A sheet of InSb3S6 (Cmc21) (2 layers) was studied in LDA, where its hole eff. mass (directional harmonic avg.) equals 1.210 m₀. A 2D form of Pb₂GeBr₆ (P3̄1m, No. 162) (2 ML) was studied in LDA, where its hole eff. mass (directional harmonic avg.) equals 2.619 m₀. Within r2SCAN, a 2D form of Hf₃PtS₈ (hafnium platinum sulfide) (P2/m, No. 10) (2 ML) is found to have a hole eff. mass (directional harmonic avg.) of 0.505 m₀. Within LDA, BSi₂P (I4̄2d, No. 122) (remark: doubtful: the gap is so narrow that the bands may be inverted) is found to have a hole eff. mass (directional harmonic avg.) of 0.295 m₀. LiTlCl₄ (lithium thallium chloride) (C2/m, No. 12) was studied in LDA (remark: doubtful), where its hole eff. mass (directional harmonic avg.) equals 2.892 m₀. Within r2SCAN, CdZnHgMgS₄ (Cm, No. 8) is found to have a hole eff. mass (directional harmonic avg.) of 0.361 m₀. Ga₂ZnMg₃P₂N₈ (P1, No. 1) was studied in HSE06, where its hole eff. mass (directional harmonic avg.) equals 1.291 m₀, its Voigt–Reuss–Hill shear modulus equals 97.15 GPa, its VRH-averaged elastic modulus E equals 246.9 GPa, its ΔE_mix vs. Pmn21 Mg₂GaPN₄ and Pmn21 Zn₂GaPN₄ equals -2.107 meV atom⁻¹, its Hill-averaged Poisson ratio equals 0.271 and its polycrystalline longitudinal sound velocity equals 8.460 km/s. Within optPBE-vdW, KNa₂LaI₆ (potassium sodium lanthanum iodide) (R3, No. 146) (remark: doubtful) is found to have a hole eff. mass (directional harmonic avg.) of 1.608 m₀. Within LAK, Li₂RbAsCl₆ (R3̄, No. 148) is found to have a hole eff. mass (directional harmonic avg.) of 4.489 m₀. pyrochlore-type Sc₂Si₂O₇ was studied in TASK, where its hole eff. mass (directional harmonic avg.) equals 1.461 m₀. MgSn₂O₃ (magnesium tin oxide) (Pmmn, No. 59) was studied in r2SCAN+D3(BJ), where its hole eff. mass (directional harmonic avg.) equals 0.634 m₀. GeSiO₄ (Pmmm, No. 47) was studied in PBEsol, where its hole eff. mass (directional harmonic avg.) equals 1.297 m₀. Within PBEsol, NbRb₂O₃F (I4mm, No. 107) is found to have a hole eff. mass (directional harmonic avg.) of 1.649 m₀. Within rev-vdW-DF2, a 2D form of SiAsS (P1̄, No. 2) (2 ML) is found to have a hole eff. mass (directional harmonic avg.) of 3.429 m₀. Tl2ZrBr6 (C2/m) was studied in PBEsol, where its hole eff. mass (directional harmonic avg.) equals 1.258 m₀. Sn₅SiN₈ (R3̄m, No. 166) was studied in LDA, where its hole eff. mass (directional harmonic avg.) equals 0.799 m₀. Within r2SCAN, Ag₂Cs₃Cl₃Br₂ (I4/mmm, No. 139) is found to have a hole eff. mass (directional harmonic avg.) of 0.998 m₀. Within LDA, PbGeI₄ (C2/m, No. 12) (remark: doubtful) is found to have a hole eff. mass (directional harmonic avg.) of 1.211 m₀. W₂SeTe₃ (P2/m, No. 10) was studied in rev-vdW-DF2, where its hole eff. mass (directional harmonic avg.) equals 1.398 m₀. Within LDA, Pb₂SBr₂ (Cmcm, No. 63) is found to have a hole eff. mass (directional harmonic avg.) of 0.848 m₀. Within r2SCAN, CdCs₂GeS₄ (I4̄, No. 82) is found to have a hole eff. mass (directional harmonic avg.) of 1.758 m₀. AcTlSe₂ (actinium thallium selenide) (R3̄m, No. 166) was studied in BEEF-vdW, where its hole eff. mass (directional harmonic avg.) equals 0.359 m₀. Within PBEsol, AlNbO4 (P2/c) (remark: doubtful) is found to have a hole eff. mass (directional harmonic avg.) of 2.068 m₀. A 2D form of HfTiSnS₆ (hafnium titanium tin sulfide) (Cm, No. 8) (3 ML) was studied in rVV10, where its hole eff. mass (directional harmonic avg.) equals 0.538 m₀.